Simulation summary

According to DD-PBE0 on HSE06 geometries, Nb replacing Hf complexed with F replacing O in monoclinic hafnium oxide (charge 0, spin 1, on the O site with 3 Hf at a mean 2.08 Å, about C1 symmetry, nucleus: Nb with 6 O at 2.09 to 2.27 Å and 1 F at 2.22 Å, part of the defect and with the most spin) (remark: not checked against measurements) has a quadrupole coupling eQVzz/h of ⁹³Nb of -48.1 MHz.